gas-phase dissociative ionization e⁻ + Zr(GeH3)(NMe2)3 → Zr(NMe2)3 + GeH3⁺ + 2 e⁻ by r2SCAN-D4//ωB97X-D3(BJ) (remark: not checked against measurements) -> thermochemical onset at 0 K 10.95 eV
gas-phase dissociative ionization e⁻ + BMe2(NHtBu) → BMe2 + NHtBu⁺ (rearranged) + 2 e⁻ by CCSD(T)//ωB97X-D3(BJ) (remark: not checked against measurements) -> thermochemical onset at 0 K 10.58 eV
gas-phase dissociative electron attachment e⁻ + BCl2(dmp) → BCl2 + dmp⁻, dmp: 3-dimethylaminopropyl by CCSD(T)//ωB97X-D3(BJ) (remark: not checked against measurements) -> thermochemical onset at 0 K 5.42 eV
gas-phase dissociative electron attachment e⁻ + AsMe2(NHtBu) → AsMe(NHtBu) + CH3⁻ by r2SCAN-D4//ωB97X-D3(BJ) (remark: not checked against measurements) -> thermochemical onset at 0 K 2.48 eV
gas-phase dissociative ionization e⁻ + GeCl3(SMe) → GeCl3 + SMe⁺ (rearranged) + 2 e⁻ by PBE0-D3(BJ)//ωB97X-D3(BJ) (remark: not checked against measurements) -> thermochemical onset at 0 K 10.98 eV
loss of Cl⁻ from NbCl₄(NCO) on gas-phase electron attachment to leave neutral NbCl₃(NCO) by CCSD(T)//ωB97X-D3(BJ) (remark: not checked against measurements; some of this molecule's thresholds have a large triples correction) -> thermochemical onset at 0 K -0.51 eV
gas-phase ion-pair formation e⁻ + NbPhCl4 → NbPhCl3⁺ + Cl⁻ + e⁻ by ωB97M-V//ωB97X-D3(BJ) (remark: not checked against measurements) -> thermochemical onset at 0 K 6.61 eV
gas-phase dissociative electron attachment e⁻ + BMe2(OCH2CF3) → BMe2⁻ + OCH2CF3 by CCSD(T)//ωB97X-D3(BJ) (remark: not checked against measurements) -> thermochemical onset at 0 K 5.82 eV